Calculated properties

Ru diffusion along the Σ11 (113)[1-10] symmetric tilt grain boundary in fcc Ir was studied in DFT (r2SCAN) (remark: this method missed its lab check; not relaxed in its magnetic state), where its minimum activation energy over directions, referenced to bulk diffusion equals -1.70 eV and its activation energy in the easiest direction minus the bulk value, plus the segregation energy equals -1.70 eV.
Ag diffusion along the Cu(111)/Ti(0001) coincidence interface (matched at 4:3 surface cells, rotated by 30°, Ti strained by -0.6% and -0.6%) was studied in DFT-PBEsol (remark: the same calculation in r2SCAN missed its lab check; an idealized interface; may depend on the cell's width), where its minimum activation energy over directions, referenced to bulk diffusion equals -0.46 eV and its activation energy in the easiest direction minus the bulk value, plus the segregation energy equals -0.58 eV.
S diffusion along the coincidence interface of Ir(111) with bcc Ta(110) (matched at 6:5 surface cells, rotated by 19.5°, Ta strained by 0.8% and -1.3%) was studied in RPBE (remark: the same calculation in r2SCAN missed its lab check; an idealized interface; metastable, as the host can rebuild around the defect; may depend on the cell's width; the defect probably lies lower away from the interface), where its minimum activation energy over directions, referenced to bulk diffusion equals -2.11 eV and its activation energy in the easiest direction minus the bulk value, plus the segregation energy equals -3.49 eV.
Mn diffusion along the Σ13 (431)[-111] symmetric tilt grain boundary in fcc Cu was studied in DFT (r2SCAN) (remark: this method missed its lab check; may depend on the cell's width), where its minimum activation energy over directions, referenced to bulk diffusion equals -0.36 eV and its activation energy in the easiest direction minus the bulk value, plus the segregation energy equals -0.79 eV.
GB diffusion of Ru in fcc Rh, Σ9 (221)[1-10] symmetric tilt boundary was studied in DFT (r2SCAN) (remark: this method missed its lab check; not relaxed in its magnetic state), where its minimum activation energy over directions, referenced to bulk diffusion equals -1.47 eV and its activation energy in the easiest direction minus the bulk value, plus the segregation energy equals -1.52 eV.
V diffusion along the Σ7 (21-30)[0001] symmetric tilt grain boundary in hcp Ru was studied in DFT (r2SCAN) (remark: this method missed its lab check; may depend on the cell's width), where its minimum activation energy over directions, referenced to bulk diffusion equals -2.74 eV and its activation energy in the easiest direction minus the bulk value, plus the segregation energy equals -3.22 eV.